Simulation summary

According to hybrid DFT (HSE06), the complex formed by Sc substituting for Al and a native N interstitial in wurtzite aluminum nitride (charge +2, spin 1/2, about Cs symmetry, nucleus: Al with 4 N at 1.85 to 1.95 Å, 4.49 Å from the atom with the most spin, mean of 2 alike) has an aluminum-27 nuclear quadrupole coupling eQV_zz/h of -6.91 MHz, an asymmetry parameter η of 0.85, a Voronoi spin population of the atom of 0.002 electrons, a net p-electron spin within the atom's projector augmented-wave sphere of 0.001 electrons and a d-orbital spin population in the atom's PAW sphere of 0.001 electrons.

At the hybrid DFT (HSE06) level, the complex formed by F substituting for O and Mg substituting for Al in θ-alumina (No. 12) (charge +1, spin 1/2, on the O site with 3 Al at a mean 1.83 Å and the Al site with 6 O at a mean 1.93 Å, about C1 symmetry, nucleus: Al with 4 O at 1.73 to 1.83 Å, 1.83 Å from the atom with the most spin) (remark: HSE06, which gave the structure, may spread the hole too far) shows an aluminum-27 nuclear quadrupole coupling eQV_zz/h of 10.5 MHz, an asymmetry parameter η of 0.35, a Voronoi spin population of the atom of -0.004 electrons, a s-projected spin magnetization within the atom's PAW sphere of -0.003 electrons, a net p-electron spin within the atom's projector augmented-wave sphere of -0.004 electrons and a d-orbital spin population in the atom's PAW sphere of 0.001 electrons.

At the hybrid DFT (HSE06) level, the complex formed by Al substituting for Si and S substituting for O in α-quartz silica (charge +2, spin 1/2, about C1 symmetry, nucleus: Al with 4 O at 1.66 to 1.92 Å and 1 Si at 2.62 Å, part of the defect, 3.57 Å from the atom with the most spin) (remark: the sign means little, as η is near 1) shows an aluminum-27 nuclear quadrupole coupling eQV_zz/h of 18.9 MHz and an asymmetry parameter η of 0.98.

At the hybrid DFT (HSE06) level, the complex formed by Al substituting for Hf and an O vacancy defect in o-hafnium oxide (No. 29) (charge +2, spin 1/2, on the O site with 4 Hf at a mean 2.18 Å, about C1 symmetry, nucleus: Al with 6 O at 1.92 to 1.96 Å, part of the defect, 1.93 Å from the atom with the most spin) (remark: the electron may be partly the host's own) shows an aluminum-27 nuclear quadrupole coupling eQV_zz/h of 2.90 MHz, an asymmetry parameter η of 0.38, a Voronoi spin population of the atom of -0.009 electrons, a s-projected spin magnetization within the atom's PAW sphere of -0.003 electrons, a net p-electron spin within the atom's projector augmented-wave sphere of -0.004 electrons and a d-orbital spin population in the atom's PAW sphere of -0.001 electrons.

According to DD-PBE0 on HSE06 geometries, the complex formed by Al substituting for Ge and Y substituting for Ge in α-quartz germanium dioxide (charge -1, spin 1/2, about C1 symmetry, nucleus: Al with 4 O at 1.72 to 1.81 Å, part of the defect, 1.81 Å from the atom with the most spin) has an aluminum-27 nuclear quadrupole coupling eQV_zz/h of 12.6 MHz and a Voronoi spin population of the atom of -0.008 electrons.